First-principles data

formula  space group  functional  theoretical energy band gap [eV]
Mg$_2$ZrSnO$_6$  R3, #146  AM05  3.7